Calculated properties

When K$_{5}$AgO$_{2}$Se in #123 (+2% uniaxial strain along [001]) is calculated with PBEsol+D3, the harmonic average of the effective mass of holes over crystal directions is 2.279 m_e.
When LiCuZnHfS$_{4}$ in #16 (-1% uniaxial strain along [010]) is calculated with DFT (r2SCAN), the harmonic average of the effective mass of holes over crystal directions is 1.485 m_e, the E$_{strain}$ is 0.255 meV per atom and the uniaxial stress σ (positive in tension) is -0.371 GPa.
We ran GAM on LaMoN$_{3}$ in #11 (+2% biaxial strain in the (001) plane) (remark: doubtful) and found that its harmonic average of the effective mass of holes over crystal directions is 1.754 m_e.
We ran DFT (r2SCAN) on C$_{12}$H$_{28}$NiP$_{2}$Se$_{4}$ in #14 (at 1.5 GPa) (remark: doubtful) and found that its harmonic average of the effective mass of holes over crystal directions is 7.526 m_e.